| Formula | Space group | Case | Theory | Remark | Surface energy [J/m^2] | lab value |
|---|---|---|---|---|---|---|
| Sc2Ta2GaAs | F222 | (110) surface, 11.4 Å film | PW91 | doubtful: it includes the strain energy of another functional's geometry | 1.67 | - |
| ordered Ta0.5Nb0.5C(110) | P4/mmm | t_film = 4.5 Å | MACE-MPA-0 (machine-learned potential) | - | 1.86 | - |
| yttrium silver telluride YAgTe2 | P-421m | (100) surface, t_film = 13.8 Å | PBEsol | - | 0.51 | - |
| trirutile Ta2MgO6(001) | - | t_film = 9.2 Å | PBEsol | - | 2.13 | - |
| tantalum niobium silicide Ta2NbSi6 | C222 | (001) surface, t_film = 13.1 Å | SevenNet-0 (machine-learned potential) | - | 1.56 | - |
| Li-Rh-Ga compound Li2RhGa | F-43m | (110) surface, t_film = 6.3 Å | PBEsol | - | 1.15 | - |
| LaCo2B2 | I4/mmm | (100) surface, 3.6 Å film | PBE | - | 2.26 | - |
| titanium niobium silicide TiNbSi2 | Immm | (100) surface, t_film = 3.6 Å | PBE | - | 1.95 | - |
| B2 MgLi | Pm-3m | (110) surface, 19.4 Å film | PBEsol | - | 0.74 | - |
| molybdenum cobalt silicide MoCoSi | F-43m | (110) surface, t_film = 7.8 Å | SevenNet-0 (machine-learned potential) | - | 1.64 | - |
| Fe-Sn compound Fe3Sn | P63/mmc | (0001) surface, t_film = 6.4 Å | SevenNet-0 (machine-learned potential) | - | 1.39 | - |
| titanium molybdenum silicide TiMoSi2 | Pmn21 | (100) surface, t_film = 5.9 Å | PBEsol | - | 2.17 | - |
| wurtzite BN(11-20) | - | t_film = 12.8 Å | PBE | - | 2.18 | - |
| wurtzite CdS(10-10) | P63mc | t_film = 3.6 Å | PBE | doubtful: it includes the strain energy of another functional's geometry | 0.24 | - |
| In5P3As2 | Imm2 | (100) surface, 6.4 Å film | PET-OMat-S (machine-learned potential) | - | 0.55 | - |
| barium tin oxide Ba2SnO4 | I4/mmm | (001) surface, t_film = 20.2 Å | PBE | - | 0.46 | - |
| PdCoOSe | R3m | (11-20) surface, 6.3 Å film | PBE | - | 0.51 | - |
| ordered W0.25Mo0.75(010) | Immm | t_film = 4.4 Å | r2SCAN | doubtful: it includes the strain energy of another functional's geometry | 2.99 | - |
| wurtzite HgSe(10-10) | - | t_film = 7.5 Å | PBEsol | - | 0.16 | - |
| ZrV2N3 | P-3m1 | (10-10) surface, 10.4 Å film | PBEsol | - | 2.14 | - |
| ilmenite CdTiO3 | R-3 | (10-11) surface, 17.3 Å film | revPBE | doubtful: it includes the strain energy of another functional's geometry | 0.88 | - |
| rock-salt EuO(110) | - | t_film = 8.8 Å | SevenNet-l3i5 (machine-learned potential) | - | 1.02 | - |
| ordered W0.5Mo0.5N(11-20) | P3m1 | t_film = 8.7 Å | r2SCAN | - | 1.29 | - |
| In(10-11) | R-3m | t_film = 8.6 Å | PBE | - | 0.28 | In (I4/mmm): mean surface energy 0.674 J/m² (high temperature, near melting point) |
| KLaC2O6 | Cm | (010) surface, 5.2 Å film | MACE-MPA-0+D3(BJ) (machine-learned potential) | - | 0.59 | - |
| ordered In0.25Ga0.75As(010) | Cm | t_film = 10.4 Å | WC | doubtful: it includes the strain energy of another functional's geometry | 0.53 | - |
| In3NAsSb(11-20) | P3m1 | t_film = 8.3 Å | SevenNet-0 (machine-learned potential) | - | 0.11 | - |
| tungsten molybdenum nitride WMo2N3 | P-6m2 | (11-20) surface, t_film = 4.3 Å | PBEsol | - | 2.35 | - |
| InN | F-43m | (110) surface, 8.9 Å film | PBE+rVV10L | doubtful: it includes the strain energy of another functional's geometry | 1.51 | - |
| gallium aluminum arsenide Ga2AlAs3 | P3m1 | (11-20) surface, t_film = 10.0 Å | WC | doubtful: it includes the strain energy of another functional's geometry | 0.77 | - |
| MoSi2-type Ti2Pd | I4/mmm | (100) surface, 6.2 Å film | MEAM (force field) | - | 2.79 | - |
| CaF2-type CoSi2(111) | - | t_film = 18.4 Å | PBEsol | - | 1.73 | - |